Simulation summary

When monoclinic MgLi₂SiSe₃S (space group No. 8) is calculated with DFT (PBEsol), the enthalpy of formation is -1.0 eV per atom.
When the point defect v_As× in trigonal B₃P₂As (space group No. 156) (24-atom cell, chemical potentials of the pure elements) is calculated with DFT (PBEsol), the ΔEf is 4.9 eV.
We ran HISS on the point defect As_Se in tetragonal BeCu₂SiSe₄ (space group No. 121) (5% As doping) and found that its calculated maximum gap around the Fermi energy is 1.038 eV, its calculated E_gap (HOMO-LUMO) is 0.957 eV, its total magnetization of the cell is 1 Bohr magnetons and its largest on-site spin moment is 0.250 Bohr magnetons.
When SrTiN2 (space group P4/nmm) is calculated with DFT (PBEsol), the volume per atom is 14 Å³ per atom.
We ran HSE06 hybrid DFT on the point defect Ru_Ir in monoclinic IrN₂ (space group No. 14) (1 in every 12 substituted) (remark: doubtful: it includes the strain energy of another functional's geometry) and found that its substitution energy is 0.3 eV.
When A15 Mo₃Pt (space group No. 223) is calculated with HISS, the N(E) within ~0.4 eV of EF is 0.785 states/eV per atom.
We ran r2SCAN meta-GGA on the point defect Pt_Ni (next to 1 Ge, 3 Ni, 6 Ru and 4 Si) in trigonal Ru₂Ni₅Ge₂Si₂ (space group No. 156) (1 in every 15 substituted) and found that its length of lattice vector a is 3.962 angstrom, its cell parameter along the c axis is 10.15 angstrom, its mean dopant-site bond length (CN = 14) is 2.689 angstrom and its ΔV/V (per-atom volumes) is 1.418 %.
We ran HISS on a 2D sheet of orthorhombic MoReSe₄ (space group No. 59) (number of layers: 4) and found that its N(E) within ~0.2 eV of EF is 0.338 states/eV per atom.
We ran DFT (PBEsol) on tetragonal Nb₂Ru₃Al (space group No. 123) and found that its volume per atom is 15 Å³ per atom.
We ran r2SCAN meta-GGA on a neutral Mo-on-Nb antisite in Nb2MoCu (space group P4/mmm) (32-atom cell, from the pure elements) and found that its ΔEf is 0.4 eV.
When the (010) surface of CaTi2WO8 (space group C2/m) (9.6 Å film) is calculated with HSEsol+SOC (remark: doubtful: it includes the strain energy of another functional's geometry), the γ_surf is 1.0 J/m².
When a (110) slab of Y₂NiZn (thickness of about 10 Å, with substitution of the outermost Y by Sc) is calculated with HSE06 hybrid DFT, the calculated band gap is 0.0 eV.